Simulation summary

tetragonal Cs₂ScCuP₂ [P4̄m2, tetragonal]
functional: r2SCAN+rVV10
formation energy: -0.81 eV/atom

wurtzite CdO [P63mc]
functional: DFT (r2SCAN)
formation energy: -1.18 eV/atom
experimental value: CdO (monteponite, Fm-3m): formation enthalpy -258.35 kJ/mol, or -1.3388 eV/atom

orthorhombic Nd₂Bi₂Ti₃O₁₂ [Aea2, orthorhombic]
functional: hybrid DFT (HSE06)
formation energy: -2.81 eV/atom

RuTaO5 [Cc]
functional: DFT (r2SCAN)
formation energy: -2.02 eV/atom

orthorhombic Mg₁₂Zn₇Al₂ [Cmmm, orthorhombic]
functional: DFT (r2SCAN)
formation energy: -0.06 eV/atom

Y5AgZnBi [Fmmm]
functional: DFT (r2SCAN)
formation energy: -0.48 eV/atom

Ba2CeCu4O8 [Cmmm]
functional: DFT (r2SCAN)
formation energy: -1.94 eV/atom

orthorhombic Ca₃N₂₂ [Cmmm, orthorhombic]
functional: DFT (r2SCAN)
formation energy: -0.18 eV/atom